ωB97M-V//r2SCAN+rVV10 predicts that the reaction GeH4(g) + H* → GeH3* + H2(g) (exchange with a surface group; the molecule's Ge atom gives one of its own H atoms to the leaving group, and takes the surface's) at a surface Si atom at a step's edge on hydrogen-passivated silicon (001) 2×1 surface having SB steps without rebonded edge atoms (A = 4.73 nm² per surface cell) (remark: not checked against measurements; the saddle covers only part of the step) has a forward reaction barrier from the adsorbed state of 2.25 eV, an E_TS − E(separated reactants) of 1.98 eV, a ΔE‡_rev (adsorbed products) of 2.15 eV and an overall reaction barrier, maximum energy rise from any state to a subsequent state, including product desorption of 2.25 eV.